Calculated properties

Formula; Symmetry; Functional; Mean atomic volume [Å³/atom]
MoGeSi; P4/mmm; GGA-PBEsol; 14.0